r²SCAN run on reduced-density amorphous InGaZnO₄ (ρ = 4.75 g cm⁻³), O atom (bonded to 2 In and 1 Ga; 3.36 Å from the defect) at an O vacancy holding one H (charge -1; as H on metal; the missing O was bonded to 2 In and 1 Ga; nearest metals Ga at 1.7 Å, In at 2.6 Å, Ga at 3.2 Å, Zn at 3.3 Å and In at 3.5 Å) (remark: not checked against measurements; a learned potential made the glass; it may ionize in a larger cell; metals trap two of the electrons, and in HSE06 such forms are almost never as stable as charge +1; without the cell's charged background, about 0.2 eV higher per unit of positive charge; with the core hole its sign may differ) finished: O 1s XPS binding energy shift (initial-state approximation) referenced to the mean of all O sites in the defect-free film = -0.12 eV, defect-induced initial-state shift in the O 1s binding energy of the same atom = 0.06 eV
r²SCAN run on amorphous indium gallium zinc oxide with an atomic ratio of In:Ga:Zn = 1:1:2, O atom (bonded to 3 In and 1 Zn; 3.48 Å from the defect) at interstitial H (charge -1; as H on metal; nearest metals Ga at 1.6 Å, Zn at 1.9 Å, Zn at 2.3 Å, In at 3.0 Å and Zn at 3.2 Å) (remark: not checked against measurements; a learned potential made the glass; usually not the lowest form at this charge; includes a lasting rearrangement of the glass; without the cell's charged background, about 0.2 eV higher per unit of positive charge; with the core hole its sign may differ) finished: O 1s XPS binding energy shift (initial-state approximation) referenced to the mean of all O sites in the defect-free film = 0.28 eV, defect-induced initial-state shift in the O 1s binding energy of the same atom = 0.02 eV
r²SCAN run on indium zinc oxide (amorphous, 1 In per 3 Zn), O atom (bonded to 2 In and 2 Zn; 3.14 Å from the defect) at an O vacancy holding one H (charge -1; as H on metal; the missing O was bonded to 1 In and 3 Zn; nearest metals Zn at 1.9 Å, Zn at 2.0 Å, Zn at 2.1 Å, In at 2.1 Å and Zn at 3.0 Å) (remark: not checked against measurements; a learned potential made the glass; it may ionize in a larger cell; metals trap two of the electrons, and in HSE06 such forms are almost never as stable as charge +1; without the cell's charged background, about 0.2 eV higher per unit of positive charge; with the core hole its sign may differ) finished: O 1s XPS binding energy shift (initial-state approximation) referenced to the mean of all O sites in the defect-free film = -0.06 eV, defect-induced initial-state shift in the O 1s binding energy of the same atom = -0.24 eV
r²SCAN run on amorphous indium gallium zinc oxide with an atomic ratio of In:Ga:Zn = 2:3:1, O atom (bonded to 1 In and 2 Ga; 2.82 Å from the defect) at an O vacancy (charge +2; the missing O was bonded to 1 In and 2 Ga; nearest metals In at 2.1 Å, Ga at 2.3 Å, Ga at 2.5 Å, Ga at 2.6 Å and Ga at 3.5 Å) (remark: not checked against measurements; a learned potential made the glass; without the cell's charged background, about 0.2 eV higher per unit of positive charge; with the core hole its sign may differ) finished: O 1s XPS binding energy shift (initial-state approximation) referenced to the mean of all O sites in the defect-free film = -0.02 eV, defect-induced initial-state shift in the O 1s binding energy of the same atom = -0.30 eV
r²SCAN run on amorphous In-Ga-Zn oxide (In:Ga:Zn = 2:1:1), O atom (bonded to 3 In; 3.07 Å from the defect) at an O vacancy (charge 0; the missing O was bonded to 3 In and 1 Ga; nearest metals In at 1.8 Å, Ga at 1.9 Å, In at 2.6 Å, In at 3.4 Å and In at 3.6 Å) (remark: not checked against measurements; a learned potential made the glass; with the core hole its sign may differ) finished: O 1s XPS binding energy shift (initial-state approximation) referenced to the mean of all O sites in the defect-free film = -0.25 eV, defect-induced initial-state shift in the O 1s binding energy of the same atom = 0.26 eV
r²SCAN run on amorphous indium gallium zinc oxide with an atomic ratio of In:Ga:Zn = 2:1:2, O atom (bonded to 2 In and 1 Zn; 2.79 Å from the defect) at an O vacancy holding one H (charge -1; as H on metal; the missing O was bonded to 1 In, 1 Ga and 1 Zn; nearest metals Ga at 1.9 Å, Zn at 1.9 Å, In at 2.2 Å, In at 3.5 Å and Ga at 3.5 Å) (remark: not checked against measurements; a learned potential made the glass; it may ionize in a larger cell; metals trap two of the electrons, and in HSE06 such forms are almost never as stable as charge +1; without the cell's charged background, about 0.2 eV higher per unit of positive charge; with the core hole its sign may differ) finished: O 1s XPS binding energy shift (initial-state approximation) referenced to the mean of all O sites in the defect-free film = -0.73 eV, defect-induced initial-state shift in the O 1s binding energy of the same atom = 0.17 eV
r²SCAN run on amorphous In-Ga-Zn oxide (In:Ga:Zn = 1:1:4), O atom (neighbours Ga at 1.87 Å (which has 4 O), Zn at 1.98 Å (3 O), Zn at 2.01 Å (5 O), Zn at 2.15 Å (4 O); 2.55 Å from the defect) at an O vacancy holding one H (charge +1; as H on metal; the missing O was bonded to 1 In and 3 Zn; nearest metals Zn at 1.9 Å, Zn at 1.9 Å, Zn at 1.9 Å, In at 2.4 Å and Zn at 3.4 Å) (remark: not checked against measurements; a learned potential made the glass; without the cell's charged background, about 0.2 eV higher per unit of positive charge; with the core hole its sign may differ) finished: O 1s XPS binding energy shift (initial-state approximation) referenced to the mean of all O sites in the defect-free film = 0.23 eV, defect-induced initial-state shift in the O 1s binding energy of the same atom = 0.70 eV
r²SCAN run on amorphous Ga-Zn oxide (Ga:Zn = 1:5), O atom (bonded to 2 Ga and 1 Zn; 2.86 Å from the defect) at interstitial H (charge -1; as a hydroxyl; nearest metals Zn at 2.2 Å, Ga at 2.3 Å, Zn at 2.5 Å, Zn at 2.6 Å and Zn at 2.7 Å) (remark: not checked against measurements; a learned potential made the glass; metals trap two of the electrons, and in HSE06 such forms are almost never as stable as charge +1; includes a lasting rearrangement of the glass; without the cell's charged background, about 0.2 eV higher per unit of positive charge; with the core hole its sign may differ) finished: O 1s XPS binding energy shift (initial-state approximation) referenced to the mean of all O sites in the defect-free film = -0.02 eV, defect-induced initial-state shift in the O 1s binding energy of the same atom = -0.04 eV
r²SCAN run on amorphous In-Zn oxide (In:Zn = 1:2), O atom (bonded to 2 In and 1 Zn; to 2 In and 2 Zn without the defect; 2.85 Å from the defect) at an O vacancy (charge +2; the missing O was bonded to 4 In; nearest metals In at 2.4 Å, In at 2.4 Å, In at 2.5 Å, In at 2.7 Å and Zn at 3.0 Å) (remark: not checked against measurements; a learned potential made the glass; the structure isn't a minimum in HSE06; without the cell's charged background, about 0.2 eV higher per unit of positive charge; with the core hole its sign may differ) finished: O 1s XPS binding energy shift (initial-state approximation) referenced to the mean of all O sites in the defect-free film = 0.01 eV, defect-induced initial-state shift in the O 1s binding energy of the same atom = 0.16 eV
r²SCAN run on amorphous indium gallium zinc oxide with an atomic ratio of In:Ga:Zn = 10:1:1, O atom (bonded to 4 In; 3.57 Å from the defect) at interstitial H (charge -1; as H on metal; nearest metals In at 1.8 Å, In at 1.9 Å, Ga at 3.1 Å, Ga at 3.3 Å and In at 3.3 Å) (remark: not checked against measurements; a learned potential made the glass; usually not the lowest form at this charge; includes a lasting rearrangement of the glass; without the cell's charged background, about 0.2 eV higher per unit of positive charge; with the core hole its sign may differ) finished: O 1s XPS binding energy shift (initial-state approximation) referenced to the mean of all O sites in the defect-free film = 0.57 eV, defect-induced initial-state shift in the O 1s binding energy of the same atom = -0.09 eV
r²SCAN run on In₂O₃ (amorphous), O atom (bonded to 3 In; 2.83 Å from the defect) at an O vacancy (charge +2; the missing O was bonded to 3 In; nearest metals In at 2.4 Å, In at 2.6 Å, In at 2.8 Å, In at 3.8 Å and In at 3.9 Å) (remark: not checked against measurements; a learned potential made the glass; without the cell's charged background, about 0.2 eV higher per unit of positive charge; with the core hole its sign may differ) finished: O 1s XPS binding energy shift (initial-state approximation) referenced to the mean of all O sites in the defect-free film = 0.19 eV, defect-induced initial-state shift in the O 1s binding energy of the same atom = 0.40 eV
r²SCAN run on amorphous indium gallium zinc oxide with an atomic ratio of In:Ga:Zn = 1:4:1, O atom (bonded to 1 In and 2 Ga; 3.02 Å from the defect) at an O vacancy holding two H (charge 0; as two H on metals; the missing O was bonded to 1 In and 2 Ga; nearest metals Ga at 2.1 Å, Ga at 2.4 Å, In at 2.5 Å, Ga at 2.9 Å and Ga at 3.3 Å) (remark: not checked against measurements; a learned potential made the glass; with the core hole its sign may differ) finished: O 1s XPS binding energy shift (initial-state approximation) referenced to the mean of all O sites in the defect-free film = -0.41 eV, defect-induced initial-state shift in the O 1s binding energy of the same atom = -0.13 eV